First-principles data

At the DFT-PBEsol level, YZrSb (space group P4/nmm) shows a N(E) within ~0.2 eV of E$_{F}$ of 0.939 states/eV per atom, a G$_{VRH}$ of 41.64 GPa, a Hill-averaged Young's modulus of 108.2 GPa, a C11 of 115.8 GPa, a C12 of 82.92 GPa and a C13 of 61.44 GPa.
At the DFT-r2SCAN level, NbVRu (space group Cm) shows a cell volume per atom of 14.9 Å^3/atom.
At the DFT-r2SCAN level, BaNbP2O8 (space group C2/m) (+2.25% uniaxial strain along [100], other dimensions held) (remark: doubtful: a missing or small moment may come from starting with too little spin, or none) shows a calculated band gap of 0.00 eV.
At the DFT-r2SCAN level, ordered SrZr$_{0.5}$Ti$_{0.5}$O$_{3}$ (space group C2/m) (-0.8% equibiaxial strain in (001)) shows a cell volume per atom of 12.8 Å^3/atom.
According to AM05, YZr2N3 (space group I4/mmm) (+1% biaxial strain in the (001) plane, other dimensions held) has a N(E) within ~0.2 eV of E$_{F}$ of 0.273 states/eV per atom, an energy relative to the unstrained structure of 4.021 meV/atom and a direction-averaged in-plane stress σ$_{ip}$ (positive for tension) of 5.508 GPa.
According to MN15, ordered In$_{0.75}$Ga$_{0.25}$P$_{0.5}$Sb$_{0.5}$ (space group C2) (+3% equibiaxial strain in (100)) (remark: doubtful: the run may have ended in a false, metastable or unconverged electronic or spin state) has a calculated lowest direct band-gap energy E$_{dir}$ of 0.272 eV.
At the DFT-HSE06 level, L12 Ni3Fe (space group Pm-3m) (+2.4% biaxial strain in the (001) plane) shows a lowest q = 0 optical phonon frequency ν$_{opt}$ (minus sign if imaginary) of 192.6 1/cm.
At the DFT-PBEsol level, MoV$_{5}$ (space group C2/m) (remark: without LO-TO splitting) shows a highest optical phonon frequency at Γ of 270 1/cm.
According to WC, Ca$_{2}$CuGa (space group Fm$\bar{3}$m) has a formation enthalpy of -0.23 eV/atom.
According to PBEsol+SOC, FeIr$_{4}$ (space group R$\bar{3}$m) has a magnetization M of 0.51 Bohr magnetons per atom.
According to vdW-DF3-opt2, AlCNb$_{2}$ (space group R3m) has a N(E) within ~0.2 eV of E$_{F}$ of 0.391 states/eV per atom and a mean carrier speed at the Fermi energy of 4.852 10⁵ m/s.
According to DFT-PBEsol, ZrGeO4 (space group Cmmm) (at 6 GPa) has a lowest q = 0 optical phonon frequency ν$_{opt}$ (minus sign if imaginary) of 97.08 1/cm.